DFT results

When the band of the bend of OH bonded to Si (the higher in wavenumber of 2 such; 3 modes per cell) at the reacting site after the step O-H* + HfCl4 → O-HfCl3* + HCl on α-quartz SiO2(0001) covered with geminal silanols at a density of 9.7 nm⁻² (1.4 nm² cell) is calculated with r²SCAN+rVV10 (remark: not checked against measurements; the product may have lower forms), the infrared intensity (per cell, field normal to the surface) is 18 km/mol.